DFT results

B2 RuSi by GGA-PBE → density of states within about 0.2 eV of the Fermi level 0.126 states/eV per atom, Drude plasma energy (mean over directions) 5.729 eV, resistivity times mean free path, ρλ (mean over directions) 16.87 10⁻¹⁶ Ω m²